Calculated properties

crystal & system & theory & d(Pt–O), mean over bonds between added atoms and substrate [Å] & d(Si–O), mean over bonds between added atoms and substrate [Å] \\
\hline
annealed O adlayer on MnP-type PtSi(010), randomly deposited, areal density 15.0 atoms/nm² & average of 2 samples, 134 Å² surface supercell & r²SCAN & 2.20 & 1.65 \\